First-principles data

We ran r2SCAN+rVV10 with HSE06 band edges on F-43m AlP(100) on F-43m CdS(110) and found that its valence offset (film less substrate) is 0.532 eV and its conduction offset (film less substrate) is 0.687 eV.

When CuGaO$_2$(01$\bar{1}$2) on a VFeSb(100) substrate is calculated with r2SCAN+rVV10 with HSE06 band edges, the valence offset (film less substrate) is -1.32 eV and the conduction offset (film less substrate) is -0.319 eV.

When Cu$_2$CdGeSe$_4$(001) on a BaSnO$_3$(100) substrate is calculated with r2SCAN+rVV10 with HSE06 band edges, the valence offset (film less substrate) is 1.24 eV and the conduction offset (film less substrate) is -0.519 eV.

We ran r2SCAN+rVV10 with HSE06 band edges on P43212 ZnP2(001) on R-3m GaGeTe(0001) and found that its valence offset (film less substrate) is -0.446 eV and its conduction offset (film less substrate) is 0.875 eV.